At the r2SCAN+rVV10 level, Cs2ZnCl4 (Pnma) shows a mean net atomic charge of Cs from Bader analysis of 0.88 e, a mean net atomic charge of Zn from Bader analysis of 1.14 e and a mean net atomic charge of Cl from Bader analysis of -0.72 e. At the r2SCAN+rVV10 level, U2H2Br3Cl (P3m1, no. 156) shows a mean net atomic charge of U from Bader analysis of 1.93 e, a mean net atomic charge of H from Bader analysis of -0.60 e, a mean net atomic charge of Br from Bader analysis of -0.65 e and a mean net atomic charge of Cl from Bader analysis of -0.71 e. According to r2SCAN+rVV10, NbV3O10 (P-4m2) has a mean net atomic charge of Nb from Bader analysis of 2.77 e, a mean net atomic charge of V from Bader analysis of 2.34 e and a mean net atomic charge of O from Bader analysis of -0.98 e. According to r2SCAN meta-GGA, Sn3Pd4ScSr2 (P-4m2, no. 115) has a mean net atomic charge of Sr from Bader analysis of 1.40 e, a mean net atomic charge of Sc from Bader analysis of 1.50 e, a mean net atomic charge of Pd from Bader analysis of -1.05 e and a mean net atomic charge of Sn from Bader analysis of -0.03 e. According to r2SCAN meta-GGA, SrEuCl2F2 (P4mm) has a mean net atomic charge of Sr from Bader analysis of 1.68 e, a mean net atomic charge of Eu from Bader analysis of 1.65 e, a mean net atomic charge of Cl from Bader analysis of -0.82 e and a mean net atomic charge of F from Bader analysis of -0.85 e. According to r2SCAN meta-GGA, Ga4Cu3PtLa2 (P-4m2, no. 115) has a mean net atomic charge of La from Bader analysis of 1.56 e, a mean net atomic charge of Pt from Bader analysis of -1.27 e, a mean net atomic charge of Cu from Bader analysis of -0.50 e and a mean net atomic charge of Ga from Bader analysis of -0.09 e. According to r2SCAN+rVV10, Ge3Te2Se (P-3m1, no. 164) has a mean net atomic charge of Ge from Bader analysis of 0.51 e, a mean net atomic charge of Te from Bader analysis of -0.43 e and a mean net atomic charge of Se from Bader analysis of -0.69 e. At the r2SCAN meta-GGA level, CoLa4Ca (P2_1/m, no. 11) shows a mean net atomic charge of Ca from Bader analysis of 0.86 e, a mean net atomic charge of La from Bader analysis of 0.20 e and a mean net atomic charge of Co from Bader analysis of -1.66 e.